Q: What does HSE06 on r2SCAN geometries give for an O atom (bonded to 3 Ga; 2.66 Å from the defect) (the higher in coupling of 2 such) at an O vacancy holding one H (charge +1; as H on metal; the missing O was bonded to 3 Ga; nearest metals Ga at 1.7 Å, Ga at 1.9 Å, Ga at 2.5 Å, Ga at 3.1 Å and Ga at 3.5 Å) in amorphous Ga2O3 (remark: such values missed their lab check; a learned potential made the glass)?
A: The NQCC C_Q for ¹⁷O is 4.87 MHz.

Task: estimate the HSE06 result for Heusler Rh2CuSn in Fm-3m (r2SCAN structure).
Answer: Sharvin conductance per unit area through the (001) plane 0.598 ×10¹⁵ S/m², Sharvin conductance per unit area through the (110) plane 0.556 ×10¹⁵ S/m² and Sharvin conductance per unit area through the (111) plane 0.573 ×10¹⁵ S/m²